According to DFT-r2SCAN, Rh3Ir4 (I4/mmm, No. 139) has a rhodium 4d occupation number per atom of 8.2, a Rh 4d-band center vs. EF (occupied states) of -3.18 eV, an iridium 5d occupation number per atom of 7.8 and an Ir 5d-band center vs. EF (occupied states) of -3.95 eV.
According to DFT-r2SCAN, ReTeS (F-43m, No. 216) has a sulfur 3p occupation number per atom of 4.2 and an occupied S 3p band center relative to the valence band maximum of -5.67 eV.
At the DFT-r2SCAN level, Cs4KCd3F12 (Im-3m, No. 229) shows a fluorine 2p occupation number per atom of 5.8 and a F 2p-band center vs. EF (occupied states) of -1.59 eV.
According to r2SCAN+U+rVV10, MoF5 (C2/c, No. 15) has a molybdenum 4d occupation number per atom of 3.1, an occupied Mo 4d band center relative to the valence band maximum of -5.15 eV, a fluorine 2p occupation number per atom of 5.4 and an occupied F 2p band center relative to the valence band maximum of -4.18 eV.
According to r2SCAN+rVV10, LiCa3Bi2H (Pnma, No. 62) has a bismuth 6s occupation number per atom of 1.8, an occupied Bi 6s band center relative to the valence band maximum of -10.04 eV, a bismuth 6p occupation number per atom of 5.0, an occupied Bi 6p band center relative to the valence band maximum of -1.42 eV, a hydrogen 1s occupation number per atom of 1.6 and an occupied H 1s band center relative to the valence band maximum of -3.78 eV.
At the DFT-r2SCAN level, CaYSe2F (P4/nmm, No. 129) shows an yttrium 4d occupation number per atom of 1.6, an occupied Y 4d band center relative to the valence band maximum of -2.70 eV, a selenium 4p occupation number per atom of 4.9, an occupied Se 4p band center relative to the valence band maximum of -2.08 eV, a fluorine 2p occupation number per atom of 5.8 and an occupied F 2p band center relative to the valence band maximum of -4.90 eV.
At the DFT-r2SCAN level, Au6InSb (P4/mmm) shows an antimony 5s occupation number per atom of 1.9, a Sb 5s-band center vs. EF (occupied states) of -9.19 eV, an antimony 5p occupation number per atom of 3.5 and a Sb 5p-band center vs. EF (occupied states) of -3.89 eV.
At the r2SCAN+rVV10 level, GdHIF (R-3m, No. 166) shows an iodine 5p occupation number per atom of 5.2, an occupied I 5p band center relative to the valence band maximum of -1.59 eV, a fluorine 2p occupation number per atom of 5.5 and an occupied F 2p band center relative to the valence band maximum of -5.80 eV.